Computed values

According to r2SCAN meta-GGA, the 119Sn Mössbauer spectrum of HfRu4Sn3 (I4/mmm) has an average Mössbauer isomer shift (IS) referenced to CaSnO3 or SnO2 of 1.28 mm/s.